Compound & Symmetry & Method & Remark & Density of states within about 0.4 eV of the Fermi energy [states/eV per atom] & Spin polarisation near the Fermi level [%] & Maximum local spin moment [Bohr magnetons] \\
\hline
tetragonal HfTi3Cr3N7 & I4mm & LDA+U & not the ground state & 0.331 & 8.17 & 2.878 \\